amorphous InGaZnO<sub>4</sub> quenched at 3 K/ps, O atom (bonded to 2 In and 1 Ga at 1.83 to 2.11 Å), quenched structure 1, no defects by r2SCAN with semicore states (remark: such values missed their lab check; a learned potential made the glass) => electric quadrupole coupling constant C_Q of the O-17 nucleus 5.45 MHz